Computed values

compound; symmetry; case; method; remark; result
gaseous TaH2Cl; -; name: chlorodihydridotantalum; ωB97M-V//ωB97X-D3(BJ); a ground state's spin is unsure; negative-ion energy change on relaxing from the neutral's geometry -0.13 eV
Al3Ti; I4/mmm, tetragonal; (213) face, outer planes as cut: Ti/Al/Al/Al at depths of 0.0/0.4/0.7/1.1 Å, axes: 3.8 × 3.8 × 8.6 Å; optB88-vdW//rev-vdW-DF2; not checked against measurements; surface energy γ (at mid-range chemical potentials) 2.1 J/m2
gas-phase reaction Al(CH3)3 + cyclo[OSiH2OSiH2] → Al(OSiH2OSiH2CH3)(CH3)2; -; "second reactant: a molecular model of a siloxane ring of two Si; surface modeled: silica"; ωB97X-D3(BJ); the new group bends back onto the metal, which a surface may not allow; "charge on the aluminum centre in the product by Hirshfeld partitioning 0.55 e; Si Hirshfeld charge (reaction site, product) 0.46 e"
WOF(ads) → WO(ads) + F(ads) on Si-terminated tetragonal WSi2(112); -; -; rev-vdW-DF2; this method puts whole depositions too far uphill; reaction energy for separately adsorbed reactants and products -0.36 eV